1. Pd6NbSb in P4/mmm: DFT (r2SCAN) absolute value of eQV_zz/h at the antimony nucleus 16.6 MHz, max. NQR freq. (Sb) 4.98 MHz
2. As2OS2 in P1: r2SCAN+rVV10 shifted to the HSE06 gap computed absorption threshold measured from the band-gap energy 0.18 eV, photon energy at which the direct absorption coefficient reaches 10 μm⁻¹ 2.99 eV
3. Pt3Mo in I4/mmm: DFT (r2SCAN) Mo 4d projected DOS at the Fermi level (states/eV per Mo atom) 1.34, Pt 5d projected DOS at the Fermi level (states/eV per Pt atom) 0.37
4. Al2Nb3 in P4/mbm: DFT (r2SCAN) imaginary part of the dielectric constant due to interband transitions at 0.5 eV 56, imaginary part of the dielectric constant due to interband transitions at 0.75 eV 38, imaginary part of the dielectric constant due to interband transitions at 1 eV 31, imaginary part of the dielectric constant due to interband transitions at 1.25 eV 26, imaginary part of the dielectric constant due to interband transitions at 1.5 eV 24, imaginary part of the dielectric constant due to interband transitions at 2 eV 20